Calculated properties

crystal, symmetry, system, method, remark, result
orthorhombic Ag1 Co1 Cu1 Ni1, "Pmm2, orthorhombic", -, PBEsol+DMFT, -, largest local d moment surviving at long times in the paramagnet 1.455 μ_B; maximum short-time (τ = 0) d-shell moment 1.792 μ_B
Ti3HfCN3, Pm-3m, "Sn substituting for Hf, 1 in 4", r2SCAN, doubtful, substitutional energy 6.57 eV
rhombohedral Ag1 In3 S8 Sn2, "R3m, rhombohedral", "Br_S center (next to 1 Ag, 2 In and 1 Sn), site fraction 1/16", LDA, -, DOS within ~0.4 eV of EF 0.087 states/eV per atom
tetragonal YC2 (001), "I4/mmm, tetragonal", 15.4 Å thick film, r2SCAN, -, DOS within ~0.2 eV of EF 0.304 states/eV per atom
monoclinic Cu2 Mg1 S2 Se2 Si1, "C2, monoclinic", "N_S center, site fraction 1/8", DD-RSH-CAM, doubtful, calculated largest eigenvalue gap in the neighborhood of the Fermi level 1.997 eV
triclinic Au1 F5 Mg1, "P-1, triclinic", "neutral V_Au center, 28-atom simulation cell", DSH, doubtful, calculated largest eigenvalue gap in the neighborhood of the Fermi level 5.882 eV
cubic Al1 Pd1 Ti1 Zn1 (110), "F-43m, cubic", 10.9 Å thick film, r²SCAN+SOC, -, work function 4.49 eV
orthorhombic Al5 Co6 Ti1 (010), "Cmmm, orthorhombic", 18.1 Å thick film, SOGGA, doubtful: it includes the strain energy of another functional's geometry, surface energy per unit area 2.36 J m⁻²
Sc4BiAs2, P21/m, "neutral Sc vacancy (8-fold site), 28-atom cell", r2SCAN, -, greatest distance moved by any host atom 0.187 angstrom
tetragonal Cr8 N1, "P4_2/mnm, tetragonal", -, OFR2, -, calculated VBM–CBM gap 0.00 eV
orthorhombic O1 Sn1, "Pca2_1, orthorhombic", -, HISS, -, electron effective mass 0.46 m₀
CoPd5, Cmmm, -, HSE06, doubtful: it includes the strain energy of another functional's geometry, formation enthalpy -0.23 eV/atom
CdZn4SeTe4, Imm2, "(100) surface, 6.4 Å film", HSEsol, -, EA 3.39 eV
tetragonal Ba2 Ga3 In1 Mg4, "P-4m2, tetragonal", "Cd_Mg center (site 2 of 3), site fraction 1/16", r2SCAN, -, unit-cell parameter a 4.784 angstrom; lattice constant c 11.74 angstrom; mean dopant-site bond length (CN = 4) 2.807 angstrom; change in average atomic volume -0.311 %
monoclinic ordered Hf0.25Zr1.75S, "Cm, monoclinic", -, r2SCAN, -, ΔE_mix vs. P63/mmc Hf2S and P63/mmc Zr2S 0.420 meV atom⁻¹
tetragonal As1 Cu2 Ni1 S4, "I-42m, tetragonal", -, vdW-DF-C09, -, DOS within ~0.2 eV of EF 0.550 states/eV per atom
Au4Cu5Zn, C2/m, "(010) surface, 5.8 Å film", GAM, -, DOS within ~0.2 eV of EF 0.340 states/eV per atom
TiMo2SiC4, P3m1, "(11-20) surface, 6.6 Å film", HSE06, -, calculated VBM–CBM gap 0.31 eV
orthorhombic Ge2 Mo1 Si2 W1 (010), "Amm2, orthorhombic", 9.2 Å thick film, HISS, doubtful: it includes the strain energy of another functional's geometry, surface energy per unit area 2.41 J m⁻²
orthorhombic Ag1 In2 Sb1 Te2, "Cmc2_1, orthorhombic", -, HSE06, -, electron effective mass 0.07 m₀
CdIn2Se4, Fmm2, "Sn substituting for In (site 2 of 2), 1 in 8", vdW-DF3-opt1, doubtful: it includes the strain energy of another functional's geometry, substitutional energy 0.97 eV
A15 Cr3Rh, -, -, HSE06, -, DOS within ~0.4 eV of EF 0.941 states/eV per atom
TiGeTe4, -, sheet, HSE06, -, ionization potential 5.00 eV
Bi4 Pt2 Rh1, -, "thin (001)-oriented layer, slab thickness of about 12 Å, indexed in the ordered cell, Bi atoms nearest the surface replaced with Sn", HSE06, -, work function 4.43 eV
orthorhombic Ag2 O4 Se1 (001), "Fddd, orthorhombic", 9.4 Å thick film, BLYP+D3(BJ), doubtful: it includes the strain energy of another functional's geometry, surface energy per unit area 0.69 J m⁻²
trigonal Hf1 Nb1 Pt1 S6, "P3m1, trigonal", "neutral Pt_S center (site 6 of 6), 36-atom simulation cell", HSE06+D3(BJ), -, DOS within ~0.4 eV of EF 0.219 states/eV per atom
hexagonal Gd2O2S, P-3m1, "(11-20) surface, 7.6 Å film", r2SCAN, -, surface energy per unit area 1.23 J m⁻²
tetragonal As1 Pd4 (001), "P-42_1c, tetragonal", 8.5 Å thick film, PBEsol, -, work function 4.77 eV
Ti2Pt2In, P4/mbm, "(100) surface, 3.7 Å film", r2SCAN, -, work function 4.16 eV
tetragonal Ge1 In1 Pd5, "P4/mmm, tetragonal", "Cu_Pd center (12-fold site), site fraction 1/20", r²SCAN+SOC, doubtful: it includes the strain energy of another functional's geometry, substitutional energy 0.37 eV
tetragonal Nb2 O7 Sr3, "I4/mmm, tetragonal", "neutral V_O center (site 1 of 3), 24-atom simulation cell, with respect to the elemental phases", PBEsol, -, defect formation energy 6.57 eV
tetragonal Rh1 Sn2, "I4/mcm, tetragonal", "Cd_Sn center, site fraction 1/16", LDA, doubtful: it includes the strain energy of another functional's geometry, substitutional energy 0.48 eV